Computed values

r²SCAN+rVV10 predicts that the reaction HfCp2Me2 → C12H15Hf* + H* (by C-H scission; HfCp2Me2 = bis(cyclopentadienyl)dimethylhafnium) at a full inhibitor layer of acetic acid (bound by AcOH → C2H3O2* + ½ H2; 7.6 per nm²), less one molecule per cell, on Ru (0001), bare (1.57 nm² surface unit cell) (remark: not checked against measurements; a product has no bond to the surface, and might desorb; includes a rearrangement of the surface; other bonds change too; the inhibitors move aside, over an unknown barrier) has a ΔE, separated reactants → adsorbed products of 0.28 eV.

rev-vdW-DF2//r²SCAN+rVV10 predicts that the reaction Mo(CO)6 → Mo(CO)5* + CO on bare amorphous HfO2 (1.19 nm² cell) (remark: not checked against measurements; one patch of a glass that a learned potential made) has a ΔE, separated reactants → adsorbed products of -0.45 eV and a ΔE_rxn (separated reactants → separated products) of -0.28 eV.

HSE06-D3(BJ)//r²SCAN+rVV10 gives the reaction O-[C3H9Si]* + ZrCp(NMe2)3 → O-Zr(C5H5)(NMe2)2* + [C3H9Si]NMe2 (ZrCp(NMe2)3 = (cyclopentadienyl)tris(dimethylamido)zirconium) at a full inhibitor layer of (dimethylamino)trimethylsilane (bound by SiMe3(NMe2) + H* → SiC3H9* + C2H7N; 2.8 per nm²), less one molecule per cell, on OH-terminated amorphous SiO2 (4.1 OH nm⁻²) (1.45 nm² surface unit cell) (remark: not checked against measurements; a spectator ligand has slipped on or left its metal; one patch of a glass that a learned potential made; the slab has a lower form) a ΔE, separated reactants → adsorbed products of 0.21 eV.

optB88-vdW//r²SCAN+rVV10 predicts that the reaction Ru(tmm)(CO)3 → Ru(tmm)(CO)2* + CO* (Ru(tmm)(CO)3 = tricarbonyl(trimethylenemethane)ruthenium) at a full inhibitor layer of isopropanol (bound by iPrOH → C3H7O* + ½ H2; 5.0 per nm²), less one molecule per cell, on clean (100)-oriented TiN surface (1.78 nm² surface unit cell) (remark: not checked against measurements) has a ΔE, separated reactants → adsorbed products of 0.29 eV.

rev-vdW-DF2//r²SCAN+rVV10 gives the reaction C6H17N2Si* → CH2* + C5H15N2Si* at a full inhibitor layer of bis(dimethylamino)dimethylsilane (bound by SiMe2(NMe2)2 → SiC6H17N2* + ½ H2; 2.0 per nm²) on Mo (110), bare (1.54 nm² surface unit cell) (remark: r2SCAN+rVV10 missed its lab check on layers' densities and losses; the products may lie far above their lowest places) a reaction energy before product desorption of -0.30 eV.

optB88-vdW//r²SCAN+rVV10 predicts that the reaction Hf(NMe2)4 → Hf(NMe2)3* + NMe2* (Hf(NMe2)4 = tetrakis(dimethylamido)hafnium) at a full inhibitor layer of diethyl disulfide (bound by Et2S2 → 2 C2H5S*; 2.7 per nm²) on W (110), bare (1.48 nm² surface unit cell) (remark: not checked against measurements; a product has no bond to the surface, and might desorb; includes a rearrangement of the surface; the inhibitors move aside, over an unknown barrier) has a ΔE, separated reactants → adsorbed products of -0.07 eV.

r²SCAN+rVV10 gives the reaction [C6H6O3P]* + HfCl4 → Cl* + [C6H6O3P]HfCl3* at a full inhibitor layer of phenylphosphonic acid (bound by PhPO3H2 → PC6H6O3* + ½ H2; 4.7 per nm²) on bare Cu(111) (1.48 nm² cell) (remark: not checked against measurements; includes a rearrangement of the surface) a ΔE, separated reactants → adsorbed products of 0.28 eV.